Computed values

formula, case, method, remark, intrinsic-atomic-orbital (IAO) charge of O (ground state) [e]
SiO2 on the {0001} faces of 4H-SiC (structural model 2), O atom (bonded to 1 C at 1.46 Å and 1 Si at 1.63 Å with an angle of 128°; 0.7 Å into the amorphous SiO2 from the interface at the C face (000-1) of 4H-SiC) in a stack, HSE06 hybrid DFT, one small model of the interface, -0.67
a-Al2O3/a-InGaZnO4 stack, O atom (bonded to 3 Al at 1.81 to 1.88 Å; 4.8 Å into the amorphous Al2O3 from the interface) in a stack, HSE06 hybrid DFT, one small model of the interface, -0.88
SiO2 on Si(110), "O atom (bonded to 2 Si at 1.62 to 1.64 Å with an angle of 135°; 3.3 Å from the defect's centre; 0.5 Å into the amorphous SiO2 from the interface) at a Si dangling bond (backed by three Si, a centre of the Pb family) (charge +1; 1.3 Å into the Si from the interface) in a stack", HSE06 hybrid DFT, one small model of the interface, -0.89
HfO2/SiO2 on Si(001) (model 2), O atom (bonded to 1 Si at 1.60 Å and 1 Hf at 1.96 Å with an angle of 146°; 0.7 Å into the amorphous HfO2 from the SiO2/HfO2 interface nearest the channel's lower face) in a stack, HSE06 hybrid DFT, one small model of the interface, -0.87
a-SiO2 on a-InGaZnO4 (model 2), O atom (bonded to 2 Ga at 1.86 to 1.96 Å and 1 Zn at 1.93 Å; 3.1 Å from the defect's centre; 3.4 Å into the amorphous InGaZnO4 from the interface) at an O vacancy with added 2 F (charge 0; 2.9 Å into the amorphous InGaZnO4 from the interface) in a stack, HSE06 hybrid DFT, one small model of the interface; includes a wider rearrangement of the stack, -0.95
a-ZrO2/a-Al2O3 stack, O atom (bonded to 3 Zr at 2.08 to 2.25 Å; 5.2 Å from the defect's centre; 4.4 Å into the amorphous ZrO2 from the interface) at an O vacancy (charge +2; 1.7 Å into the amorphous ZrO2 from the interface) in a stack, HSE06 hybrid DFT, one small model of the interface; includes a wider rearrangement of the stack, -0.83
nitrided SiO2 on Si0.75Ge0.25(110) strained to Si, O atom (bonded to 2 Si at 1.62 Å with an angle of 153°; 5.3 Å into the amorphous SiO2 from the interface) in a stack, HSE06 hybrid DFT, one small model of the interface, -0.91
orthorhombic Hf0.5Zr0.5O2(100) on amorphous Al2O3, O atom (bonded to 3 Al at 1.76 to 1.85 Å; 4.7 Å into the amorphous Al2O3 from the interface) in a stack, HSE06 hybrid DFT, one small model of the interface; the alloy is an ordered stand-in, -0.90
a-HfO2/a-SiO2 stack, O atom (bonded to 3 Hf at 2.02 to 2.21 Å; 2.0 Å from the defect's centre; 3.5 Å into the amorphous HfO2 from the interface) at an O vacancy (charge 0; 2.7 Å into the amorphous HfO2 from the interface) in a stack, HSE06 hybrid DFT, one small model of the interface, -0.73
a-La2O3/a-SiO2 stack, O atom (bonded to 2 Si at 1.59 to 1.60 Å with an angle of 147°; 6.4 Å into the amorphous SiO2 from the interface) in a stack, HSE06 hybrid DFT, one small model of the interface, -0.94
amorphous Al2O3 on amorphous SiO2, O atom (bonded to 3 Al at 1.77 to 1.88 Å; 2.3 Å from the defect's centre; 3.7 Å into the amorphous Al2O3 from the interface) at interstitial H (charge -1; 2.2 Å into the amorphous Al2O3 from the interface) in a stack, HSE06 hybrid DFT, one small model of the interface; includes a wider rearrangement of the stack, -0.91
a-HfO2/a-InGaZnO4 stack, O atom (bonded to 1 O at 1.48 Å and 3 Hf at 2.18 to 2.66 Å; 5.3 Å from the defect's centre; 4.0 Å into the amorphous HfO2 from the interface) at an O vacancy with added 2 F (charge +2; 0.9 Å into the amorphous HfO2 from the interface) in a stack, HSE06 hybrid DFT, one small model of the interface; includes a wider rearrangement of the stack; atoms move off their sites, -0.44
a-HfO2/a-In3GaZn2O8 stack, "O atom (bonded to 1 Ga at 1.90 Å, 1 In at 2.13 Å and 1 Hf at 2.17 Å; 3.6 Å from the defect's centre; 1.9 Å into the amorphous In3GaZn2O8 from the interface) at N on O's site with added H (charge +2; 1.6 Å into the amorphous In3GaZn2O8 from the interface) in a stack", HSE06 hybrid DFT, one small model of the interface; includes a wider rearrangement of the stack; a lower structure may be missing, -0.82
Al2O3 on Ge(001), O atom (bonded to 4 Al at 1.82 to 1.96 Å; 2.7 Å into the amorphous Al2O3 from the interface) in a stack, HSE06 hybrid DFT, one small model of the interface, -0.87
Si4O5N2 on Si(001), O atom (bonded to 2 Si at 1.61 to 1.62 Å with an angle of 161°; 2.6 Å from the defect's centre; 1.2 Å into the amorphous Si4O5N2 from the interface) at interstitial O (charge 0; 0.9 Å into the Si from the interface) in a stack, HSE06 hybrid DFT, one small model of the interface, -0.92
amorphous HfO2 on amorphous InGaZn4O7, "O atom (bonded to 1 H at 0.97 Å, 2 Zn at 2.10 to 2.12 Å and 1 Hf at 2.25 Å; bonded to the added H; 1.3 Å into the amorphous InGaZn4O7 from the interface) at an O vacancy with added 2 H (charge +4; 1.2 Å into the amorphous InGaZn4O7 from the interface) in a stack", HSE06 hybrid DFT, one small model of the interface; includes a wider rearrangement of the stack; the passivant doesn't stay bonded at the defect, -0.96